Calculated properties

We ran PBEsol ΔSCF on r2SCAN+rVV10 geometries on a surface Zr atom (bonded to 6 O, and to S of the adsorbate; 1.6 Å below the adsorbate-free surface's top heavy atom) beside intact adsorbed HexSH on OH-terminated m-ZrO2(-111) (4.5 bridging OH nm⁻²) (adsorbate coverage of 0.75 per nm²) (remark: its lab check passed, but had no case like this; its calibration, in a metal, may not carry over; at best metastable, as a reacted form is lower; less sure for a transition metal in a compound) and found that its binding energy Eb of the zirconium 3d5/2 level with respect to the vacuum level of the surface without adsorbates (calibrated to one measured line) is 185.51 eV.